Simulation summary

MnCoOS in Cm, No. 8 | HSEsol | largest atomic spin magnetic moment 4.429 Bohr magnetons
SrCl2 in Pnnm, on the lattice of CaCl2 | optB88-vdW (remark: without LO-TO splitting) | highest optical phonon frequency at Γ 270 cm^-1
Ag2Cu3NiAl2 in R3m, No. 160, pressurized to 3 GPa | r²SCAN | cell volume per atom 13.1 Å^3/atom
Hf5Zr2N7 in C2/m, at 9 GPa | PBE | DOS within ~0.4 eV of E_F 0.297 states/eV per atom